Calculated properties

YNiHgGe2 in I-4m2, tetragonal / PBEsol / cell volume per atom 18.2 Å^3/atom
ZrNiCuAl in F-43m, cubic / r2SCAN-L / N(E) within ~0.2 eV of EF 0.447 states/eV per atom / average electron speed at the Fermi level 3.720 10⁵ m/s
LiLuNiSn in F-43m, cubic / OFR2 / calculated band gap 0.47 eV
YRh2Sn in I4/mmm, tetragonal, under +4.5% shear between [110] and [001] / MGGAC / N(E) within ~0.2 eV of EF 0.372 states/eV per atom / average electron speed at the Fermi level 5.659 10⁵ m/s